Simulation summary

AlLaSi2O7 (space group C2, #5) by revTPSS (remark: doubtful: it includes the strain energy of another functional's geometry) => formation energy -3.02 eV per atom